Computed values

Compound, System, Method, Result
SiH₂(OH)-Si(OH)₃(aq), before the bond indicated by the dash is attacked, ωB97M-V/SMD//B3LYP-D4, Wiberg bond index (WBI) for the Si-Si bond to the departing group 0.88; IAO-derived charge of the silicon center 0.78 e; IAO-derived partial atomic charge on the Si being displaced 1.54 e; orbital energy of the HOMO -10.023 eV; lowest unoccupied MO energy (orbital may be spatially diffuse) 0.666 eV
the first transition state in the aqueous oxidation of the Si-Si bond of Si(OSiH3)(SiH3)2-SiH3 (a cluster model of silicon under its native oxide) by H2O2, "3 further explicit waters, etchant at 1 mol/L, multistep oxidation; at this point: Si-O forms and 2 H transfers", ωB97M-V/SMD//B3LYP-D4, Wiberg bond index (WBI) for the Si-Si bond to the departing group 0.94; IAO-derived charge of the silicon center 0.54 e; IAO-derived partial atomic charge on the Si being displaced 0.36 e; Wiberg index of the developing Si···O bond 0.34
the second transition state in the aqueous cleavage of the Si-Si bond of SiH2(OH)-SiH2CH3 (a cluster model of carbon-doped silicon) by OH⁻, "3 further explicit waters, etchant at 1 mol/L, associative path; at this point: Si-Si breaks and H transfer", ωB97M-V/SMD//B3LYP-D4, Wiberg bond index (WBI) for the Si-Si bond to the departing group 0.32; IAO-derived charge of the silicon center 1.25 e; IAO-derived partial atomic charge on the Si being displaced 0.04 e
first transition state in the aqueous oxidation of the Si-Si bond of SiH3-SiH3 (a cluster model of silicon) by HO2⁻, "3 further explicit waters, etchant at 1 mol/L, multistep oxidation; at this point: Si-O forms", ωB97M-V/SMD//B3LYP-D4, Wiberg bond index (WBI) for the Si-Si bond to the departing group 0.99; IAO-derived charge of the silicon center 0.37 e; IAO-derived partial atomic charge on the Si being displaced 0.45 e
third transition state in the aqueous oxidation of the Si-Si bond of SiH2(OH)-Si(SiH3)2GeH3 (a cluster model of SiGe) by H2O2, "3 further explicit waters, etchant at 1 mol/L, multistep oxidation; at this point: Si-O forms, Si-Si breaks, O-O breaks and H transfer", ωB97M-V/SMD//B3LYP-D4, Wiberg bond index (WBI) for the Si-Si bond to the departing group 0.66; IAO-derived charge of the silicon center 1.03 e; IAO-derived partial atomic charge on the Si being displaced -0.14 e
first transition state in the aqueous cleavage of the Si-Si bond of Si(SiH3)2(OH)-SiH3 (a cluster model of silicon) by F⁻, "no further explicit waters, etchant at 1 mol/L, associative path; at this point: Si-F forms", ωB97M-V/SMD//B3LYP-D4, Wiberg bond index (WBI) for the Si-Si bond to the departing group 0.94; IAO-derived charge of the silicon center 0.62 e; IAO-derived partial atomic charge on the Si being displaced 0.36 e; Wiberg index of the developing Si···F bond 0.12